DFT results

We ran PBEsol ΔSCF on r2SCAN+rVV10 geometries on a surface Ta atom (bonded to 5 N, and to I of the adsorbate; 0.6 Å below the adsorbate-free surface's top heavy atom; one of 4 alike) beside reacted SiI4 (split into I2Si (on Ta) and 2 × I (on Ta)) on TaN(100) (cubic, clean, distorted) (at a coverage of 0.65/nm²) (remark: its lab check passed, but had no case like this; the thin slab distorts; the surface is metastable, as it has a lower form; the slab is probably too thin, so it may be 0.4 eV off; other products may be lower) and found that its EB(Ta 4f7/2) − EB(substrate Ta 4f7/2) is -0.11 eV.
We ran PBEsol ΔSCF on r2SCAN+rVV10 geometries on a Ta atom (in Cl4Ta; bonded to 4 Cl, and to O of the surface) of the adsorbed product of the step O-H* + TaCl5 → O-TaCl4* + HCl on a-Ta2O5 with OH coverage of 4.7 nm⁻² (at a coverage of 0.79/nm²) (remark: not checked against measurements; one small patch, and a learned potential made the glass; the surface is metastable, as it has a lower form; the product may have lower forms; less sure for a transition metal in a compound) and found that its Ta 4f7/2 BE shift from Ta with 5 bonded Cl neighbors in TaCl5 vapor is -2.47 eV.